Formula; Space group; Method; Theoretical lowest direct bandgap [eV]; Bandgap calculated with spin–orbit coupling (SOC) [eV]; Volumetric mass density [g/cc]; Energy relative to competing phases [meV per atom]; observed
Cu4Sn7S16; R3m; HSE06 hybrid DFT; 1.04; 0.99; 4.58; 13; Cu4Sn7S16 (trigonal, R-3m): band gap = 0.8 eV, density = 4.697 g/cm³ (single crystal, calculated from X-ray cell)